Computed values

With r2SCAN meta-GGA, we obtain for the Ba-Pt-Ga-Sn compound Ba2Pt6GaSn (space group C2/m) an elastic constant C46 of -4.3 GPa.
Calculations on Sr2InZrO6 (strontium indium zirconium oxide) (space group P21/c) with r2SCAN meta-GGA yield an elastic constant C11 of 204 GPa, an elastic constant C12 of 109 GPa, an elastic constant C13 of 93.4 GPa, an elastic constant C22 of 199 GPa, an elastic constant C23 of 82.2 GPa and an elastic constant C33 of 223 GPa.
Calculations on VPd15Sn4 (space group P4/mmm) with r2SCAN meta-GGA yield an elastic constant C11 of 236 GPa, an elastic constant C12 of 136 GPa, an elastic constant C13 of 136 GPa, an elastic constant C33 of 234 GPa, an elastic constant C44 of 78.1 GPa and an elastic constant C66 of 79.6 GPa.
Calculations on SrV3(BO3)4 (space group P1) with r²SCAN+U yield an elastic constant C45 of 18.5 GPa, an elastic constant C46 of 0.6 GPa and an elastic constant C56 of -6.2 GPa.
Calculations on Sn3(AsO4)F3 (space group R3) with r2SCAN meta-GGA yield an elastic constant C15 of 2.7 GPa.
Calculations on SnGeF6 (space group C2/c) with r2SCAN meta-GGA yield an elastic constant C44 of 22.4 GPa, an elastic constant C55 of 29.5 GPa, an elastic constant C66 of 15.3 GPa, an elastic constant C15 of -7.1 GPa, an elastic constant C25 of 13.3 GPa and an elastic constant C35 of 8.3 GPa.
Calculations on NaZnAs (sodium zinc arsenide) (space group P4/nmm) with r2SCAN meta-GGA yield an elastic constant C11 of 104 GPa, an elastic constant C12 of 15.5 GPa, an elastic constant C13 of 21.5 GPa, an elastic constant C33 of 71.7 GPa, an elastic constant C44 of 23.7 GPa and an elastic constant C66 of 14.6 GPa.
Calculations on the U-Pd-In compound U2Pd2In (space group P4/mbm) with r2SCAN meta-GGA yield an elastic constant C11 of 128 GPa, an elastic constant C12 of 62.9 GPa, an elastic constant C13 of 80.2 GPa, an elastic constant C33 of 121 GPa, an elastic constant C44 of 41.2 GPa and an elastic constant C66 of 37.6 GPa.
Calculations on the La-Y-Al compound La2YAl2 (space group Immm) with r2SCAN meta-GGA yield an elastic constant C44 of 10.3 GPa, an elastic constant C55 of 36.9 GPa and an elastic constant C66 of 38.4 GPa.
With r²SCAN+U, we obtain for II-NaFeP2O7 an elastic constant C11 of 164 GPa, an elastic constant C12 of 44.0 GPa, an elastic constant C13 of 55.5 GPa, an elastic constant C22 of 105 GPa, an elastic constant C23 of 57.0 GPa and an elastic constant C33 of 162 GPa.
With r2SCAN meta-GGA, we obtain for Cu2Zn3(AsO4)4 (space group P1) an elastic constant C45 of 0.1 GPa, an elastic constant C46 of 0.8 GPa and an elastic constant C56 of 8.2 GPa.
Calculations on C3H5BrN2O (space group P21/c) with r²SCAN+rVV10 yield an elastic constant C44 of 9.5 GPa, an elastic constant C55 of 10.6 GPa, an elastic constant C66 of 7.8 GPa, an elastic constant C15 of -1.7 GPa, an elastic constant C25 of 1.9 GPa and an elastic constant C35 of -6.9 GPa.